Q: What does SOGGA give for TiAlSiN(10-10) surface (P63mc) (7.4 Å thick film) (remark: doubtful: a label or description may not fit the structure that was computed)?
A: The work function is 3.77 eV.

Q: What does DFT (r2SCAN) give for Cr2Hf3N5 (I4/mmm)?
A: The net moment is 0.61 μB/atom.